DFT results

| Crystal | Space group | Method | Result |
|---|---|---|---|
| La2Li2O10V3 | I4/mmm | r²SCAN+U | largest atomic moment 0.74 μB; magnetisation 0.00 T; lead of parallel spins over the best other order -56 meV per magnetic atom |
| Ti4WOsPd2 | P4/mmm | DFT (PBE) | density 10.33 g/cm³; cohesive energy 6.15 eV/atom; states at Fermi level 0.77 per eV per atom |
| FeGa8Sc2 | P4/mmm | DFT (r2SCAN) | calculated band gap 0.00 eV |
| Al3O3(BO3) | P-1 | hybrid DFT (HSE06) | volume 8.9 Å³ per atom |